crystal & system & functional & remark & Bader effective charge of platinum in the ground state [e] & final-state Bader charge of Pt, including the core-hole charge [e] \\
\hline
bare Pt(111) & surface Pt atom (bonded to 9 Pt, and to C of the adsorbate; 0.2 Å above the adsorbate-free surface's top heavy atom; one of 2 alike) beside the adsorbed product of the step ZnEt* → Zn* + Et* (earlier: ZnEt2 dissociates at its bond to Et), coverage 0.94 per nm² & r2SCAN on r2SCAN+rVV10 geometries & the program warned about the relaxation's electronic state; the product may have lower forms & 0.07 & 0.09 \\